Formula; Case; Functional; Smallest interatomic distance between non-bonded adsorbate H and surface O atoms [Å]; Largest Zr-N bond length change upon adsorption [Å]; Largest adsorption-induced change in C-C bond length [Å]
Zr(NEtMe)4 adsorbed on bare α-quartz SiO2(0001), closed by siloxane bridges; molecularly adsorbed at 0.70 per nm²; r²SCAN+rVV10; 2.56; -0.015; -0.010